We ran revPBE on YHfNi₄ in F-43m (remark: doubtful: it includes the strain energy of another functional's geometry) and found that its ΔH_mix relative to HfNi₂ (Fd-3m) and YNi₂ (Fd-3m) is 47.36 meV per atom.